DFT results

When an O atom (bonded to 1 In, 1 Ga and 2 Zn at 1.89 to 2.08 Å) in a-InGaZnO4 (cooling rate 3 K/ps) (pristine, quenched model 5) is calculated with r2SCAN with semicore states (remark: such values missed their lab check; a learned potential made the glass), the ¹⁷O quadrupole coupling constant (C_Q) is 3.49 MHz.